DFT results

| compound | system | method | remark | result |
|---|---|---|---|---|
| amorphous InGaZnO<sub>4</sub> generated with a cooling rate of 270 K/ps | O vacancy holding one H (charge 0; as H on metal; the missing O was bonded to 2 In and 2 Zn; nearest metals Zn at 1.7 Å, Zn at 1.8 Å, Ga at 2.7 Å, In at 2.7 Å and Ga at 3.3 Å) | HSE06 on r2SCAN geometries | not checked against measurements; a learned potential made the glass; it may ionize in a larger cell; this form is never the stable one in HSE06 | standard deviation of the full EPR spectrum due to In, Ga and H hyperfine splittings 758.6 mT; overall ESR hyperfine broadening from In, Ga and H nuclei (standard deviation σ, single dominant nucleus excluded) 13.0 mT; participation ratio P of the spin distribution (~170-atom cell, whole cell = 1) 0.025 |
| In-Ga-Zn oxide (amorphous, 2:1:1 metal atomic ratio) | O vacancy with one H 2.3 Å away (charge 0; as H on metal; the missing O was bonded to 4 In; the metals nearest to the vacant site are In at 1.9 Å, In at 2.3 Å, In at 2.6 Å, In at 2.8 Å and In at 3.5 Å) | LAK on r2SCAN geometries | not checked against measurements; a learned potential made the glass; this form is never the stable one in HSE06 | standard deviation of the full EPR spectrum due to In, Ga and H hyperfine splittings 338.3 mT; overall ESR hyperfine broadening from In, Ga and H nuclei (standard deviation σ, single dominant nucleus excluded) 25.4 mT; participation ratio P of the spin distribution (~170-atom cell, whole cell = 1) 0.039 |
| In-Ga-Zn oxide (amorphous, 3:2:1 metal atomic ratio) | O vacancy with one H 3.4 Å away (charge 0; as H on metal; the missing O was bonded to 1 Ga and 3 Zn; the metals nearest to the vacant site are Zn at 1.7 Å, Ga at 1.8 Å, Zn at 2.0 Å, In at 3.2 Å and Ga at 3.5 Å) | HSE06 on r2SCAN geometries | not checked against measurements; a learned potential made the glass; this form is never the stable one in HSE06 | standard deviation of the full EPR spectrum due to In, Ga and H hyperfine splittings 68.2 mT; overall ESR hyperfine broadening from In, Ga and H nuclei (standard deviation σ, single dominant nucleus excluded) 6.4 mT; participation ratio P of the spin distribution (~170-atom cell, whole cell = 1) 0.037 |
| In-Ga-Zn oxide (amorphous, 2:3:1 metal atomic ratio) | O vacancy (charge +1; the missing O was bonded to 1 In and 2 Ga; nearest metals Ga at 1.8 Å, In at 2.0 Å, Ga at 2.2 Å, Zn at 3.0 Å and In at 3.2 Å) | HSE06 on r2SCAN geometries | not checked against measurements; a learned potential made the glass; this form is never the stable one in HSE06 | standard deviation of the full EPR spectrum due to In, Ga and H hyperfine splittings 100.3 mT; overall ESR hyperfine broadening from In, Ga and H nuclei (standard deviation σ, single dominant nucleus excluded) 51.8 mT; participation ratio P of the spin distribution (~170-atom cell, whole cell = 1) 0.042 |
| amorphous In-Ga oxide (In:Ga = 1:2) | O vacancy holding one H (charge 0; as H on metal; the missing O was bonded to 2 In and 2 Ga; nearest metals Ga at 1.8 Å, In at 2.0 Å, In at 2.3 Å, Ga at 2.5 Å and Ga at 3.7 Å) | HSE06 on r2SCAN geometries | not checked against measurements; a learned potential made the glass; it may ionize in a larger cell; this form is never the stable one in HSE06 | standard deviation of the full EPR spectrum due to In, Ga and H hyperfine splittings 158.4 mT; overall ESR hyperfine broadening from In, Ga and H nuclei (standard deviation σ, single dominant nucleus excluded) 30.7 mT; participation ratio P of the spin distribution (~180-atom cell, whole cell = 1) 0.020 |
| Ga-Zn-O in the amorphous phase (Ga:Zn at. ratio 1:5) | O vacancy (charge +1) | HSE06 on r2SCAN geometries | not checked against measurements; a learned potential made the glass; such forms are almost never the stable ones; some sites may ionize in a larger cell; some sites aren't minima in HSE06; some sites have a separate and much higher structure than the next lower charge's | σ of the entire EPR pattern (In, Ga and H hfs), avg. of 31 sites 32.4 mT; second-moment width √M<sub>2</sub> of the whole EPR spectrum from In, Ga and H hyperfine couplings (lowest of 31 sites) 0.2 mT; total In, Ga and H hyperfine broadening of the ESR signal (1σ), highest of 31 sites 84.4 mT; 1σ scatter over 31 sites in the square root of the second central moment of the full ESR spectrum from In, Ga and H hyperfine splittings 31.8 mT |
| In-Zn-O in the amorphous phase (In:Zn at. ratio 1:1) | O vacancy holding one H (charge 0; as H on metal; the missing O was bonded to 3 In; nearest metals In at 2.0 Å, In at 2.3 Å, Zn at 2.8 Å, In at 2.8 Å and Zn at 3.2 Å) | DFT (r2SCAN) | not checked against measurements; a learned potential made the glass; it may ionize in a larger cell; this form is never the stable one in HSE06 | standard deviation of the full EPR spectrum due to In, Ga and H hyperfine splittings 297.1 mT; overall ESR hyperfine broadening from In, Ga and H nuclei (standard deviation σ, single dominant nucleus excluded) 16.0 mT; participation ratio P of the spin distribution (~160-atom cell, whole cell = 1) 0.055 |
| amorphous In-Zn oxide (In:Zn = 5:1) | O vacancy with one H 3.6 Å away (charge 0; as H on metal; the missing O was bonded to 4 In; the metals nearest to the vacant site are In at 2.0 Å, In at 2.2 Å, In at 2.4 Å, In at 2.5 Å and In at 3.5 Å) | LAK on r2SCAN geometries | not checked against measurements; a learned potential made the glass; it may ionize in a larger cell; this form is never the stable one in HSE06 | standard deviation of the full EPR spectrum due to In, Ga and H hyperfine splittings 171.1 mT; overall ESR hyperfine broadening from In, Ga and H nuclei (standard deviation σ, single dominant nucleus excluded) 87.0 mT; participation ratio P of the spin distribution (~170-atom cell, whole cell = 1) 0.099 |
| Ga-Zn-O in the amorphous phase (Ga:Zn at. ratio 5:1) | O vacancy holding one H (charge 0; as H on metal; the missing O was bonded to 3 Ga; nearest metals Ga at 1.8 Å, Ga at 1.9 Å, Ga at 2.5 Å, Ga at 3.0 Å and Zn at 3.0 Å) | HSE06 on r2SCAN geometries | not checked against measurements; a learned potential made the glass; this form is never the stable one in HSE06 | standard deviation of the full EPR spectrum due to In, Ga and H hyperfine splittings 67.0 mT; overall ESR hyperfine broadening from In, Ga and H nuclei (standard deviation σ, single dominant nucleus excluded) 23.5 mT; participation ratio P of the spin distribution (~170-atom cell, whole cell = 1) 0.039 |
| In-Ga-Zn oxide (amorphous, 4:1:1 metal atomic ratio) | O vacancy with one H 2.9 Å away (charge 0; as H on metal; the missing O was bonded to 3 In and 1 Zn; the metals nearest to the vacant site are In at 2.1 Å, In at 2.2 Å, Zn at 2.3 Å, In at 2.3 Å and In at 3.6 Å) | LAK on r2SCAN geometries | not checked against measurements; a learned potential made the glass; it may ionize in a larger cell; this form is never the stable one in HSE06 | standard deviation of the full EPR spectrum due to In, Ga and H hyperfine splittings 307.3 mT; overall ESR hyperfine broadening from In, Ga and H nuclei (standard deviation σ, single dominant nucleus excluded) 46.4 mT; participation ratio P of the spin distribution (~170-atom cell, whole cell = 1) 0.067 |
| In-Ga-Zn oxide (amorphous, 1:1:4 metal atomic ratio) | O vacancy holding one H (charge 0; as H on metal; the missing O was bonded to 1 Ga and 2 Zn; nearest metals Ga at 1.9 Å, Zn at 2.0 Å, Zn at 2.3 Å, In at 2.8 Å and Zn at 3.5 Å) | DFT (r2SCAN) | not checked against measurements; a learned potential made the glass; it may ionize in a larger cell; this form is never the stable one in HSE06 | standard deviation of the full EPR spectrum due to In, Ga and H hyperfine splittings 485.7 mT; overall ESR hyperfine broadening from In, Ga and H nuclei (standard deviation σ, single dominant nucleus excluded) 8.5 mT; participation ratio P of the spin distribution (~160-atom cell, whole cell = 1) 0.034 |